crystal & symmetry & functional & remark & result \\
\hline
Cu4 Ni2 Sb3 Sn3 & R32, rhombohedral & WC & - & mean density of states in a window of roughly ±0.4 eV centred on E$_{F}$ 0.411 states/eV per atom; highest zone-center phonon frequency of the computed cell 263.2 cm-1 \\
Ca1 Co3 Si6 Sr2 & C2/m, monoclinic & optB86b-vdW & - & mean density of states in a window of roughly ±0.4 eV centred on E$_{F}$ 0.707 states/eV per atom \\
MgNi3Sc4 & Im-3m & TPSS & - & mean density of states in a window of roughly ±0.4 eV centred on E$_{F}$ 0.706 states/eV per atom \\
Al1 W2 & I4/mcm, tetragonal & LAK & - & mean density of states in a window of roughly ±0.4 eV centred on E$_{F}$ 0.524 states/eV per atom \\
Ag1 F12 Ta2 & P-1, triclinic & HSE06+D3(BJ) & - & mean density of states in a window of roughly ±0.4 eV centred on E$_{F}$ 0.186 states/eV per atom \\
In8 Ni3 Pd1 & Pm-3m, cubic & LDA (VWN) & doubtful & mean density of states in a window of roughly ±0.4 eV centred on E$_{F}$ 0.404 states/eV per atom \\
Cu3 Hf1 Mn1 Zn1 & R3m, rhombohedral & GGA-PBEsol & not the ground state & mean density of states in a window of roughly ±0.4 eV centred on E$_{F}$ 0.766 states/eV per atom; near-E$_{F}$ spin polarization -43.78 %; G$_{H}$ 59.64 GPa; polycrystalline Young's modulus (Hill) 157.4 GPa; highest zone-center phonon frequency of the computed cell 364.0 cm-1; largest single-site spin moment (m$_{max}$) 2.553 Bohr magnetons \\
Al2BiAsTe4 & P2/m & GGA-PBEsol & - & mean density of states in a window of roughly ±0.4 eV centred on E$_{F}$ 0.481 states/eV per atom; G$_{H}$ 17.95 GPa; polycrystalline Young's modulus (Hill) 48.31 GPa; highest zone-center phonon frequency of the computed cell 234.7 cm-1; ν$_{VRH}$ 0.345; polycrystalline longitudinal elastic wave velocity v$_{l}$ 3.382 km s⁻¹ \\